First-principles data

1. BaMgCu2P2 in P-3m1: optB86b-vdW DOS within ~0.2 eV of EF 0.114 states/eV per atom
2. MoNi5 in Cmmm, no. 65: GGA-PBEsol DOS within ~0.2 eV of EF 0.910 states/eV per atom, Hill-averaged shear modulus GH 107.0 GPa, Hill Young's modulus EH 280.2 GPa, Poisson's ratio from the Hill-averaged bulk and shear moduli 0.309, aggregate compressional wave velocity VP 6.314 km/s, transverse sound velocity vt of the polycrystalline aggregate 3.321 km/s
3. YSc2In2N5 in Imm2, no. 44: GGA-PBEsol average volume per atom 12.4 Å3/atom
4. Mo3PdSe8 in R-3, no. 148: MACE-MPA-0 (machine-learned potential) (remark: without LO-TO splitting) maximum zone-center phonon frequency (no LO-TO splitting) 169 cm⁻¹
5. Al4PAsSb2 in I-42m: GGA-PBEsol harmonic mean of the directional hole effective masses 0.216 mₑ, Hill-averaged shear modulus GH 34.50 GPa, Hill Young's modulus EH 87.83 GPa, second-order elastic constant C11 96.48 GPa, second-order elastic constant C12 48.54 GPa, second-order elastic constant C13 48.48 GPa
6. BaPdSn2 in R-3m: MACE-MPA-0 (machine-learned potential) Hill-averaged shear modulus GH 19.16 GPa, Hill Young's modulus EH 49.66 GPa, second-order elastic constant C11 86.44 GPa, second-order elastic constant C12 28.18 GPa, second-order elastic constant C13 24.62 GPa, second-order elastic constant C33 50.82 GPa
7. Pb5Se4Te in R-3m, no. 166: OFR2 (remark: doubtful: it includes the strain energy of another functional's geometry) formation energy per atom -0.59 eV/atom
8. BaSrIn in F-43m, no. 216: GGA-PBEsol (remark: without LO-TO splitting) maximum zone-center phonon frequency (no LO-TO splitting) 94 cm⁻¹
9. NaClF6 in R-3, no. 148: vdW-DF3-opt1 harmonic mean of the directional hole effective masses 1.929 mₑ
10. Mg3Zn5S5Te3 in P3m1, no. 156: PET-OMat-S (machine-learned potential) second-order elastic constant C44 16.36 GPa, Poisson's ratio from the Hill-averaged bulk and shear moduli 0.320, aggregate compressional wave velocity VP 4.427 km/s, transverse sound velocity vt of the polycrystalline aggregate 2.280 km/s, Debye temperature from elastic constants 260.6 K
11. In3BiTe2 in C2/m, no. 12: PET-OMAD-S (machine-learned potential) average volume per atom 29.2 Å3/atom
12. WRhPt in Imm2, no. 44: GGA-PBEsol formation energy per atom -0.33 eV/atom
13. BiSbV2O8 in P2, no. 3: HSE average volume per atom 17.3 Å3/atom
14. CuTa2Sb3 in P-4m2, on the lattice of CuZr2Sb3: LAK DOS within ~0.2 eV of EF 0.603 states/eV per atom
15. NbPtMo2S8 in P-6m2, no. 187: HSE06+D3(BJ) average volume per atom 17.4 Å3/atom
16. V4Ni in C2/m, no. 12, biaxial ε∥ = +1.5%, (001) plane: MEAM (force field) average volume per atom 13.2 Å3/atom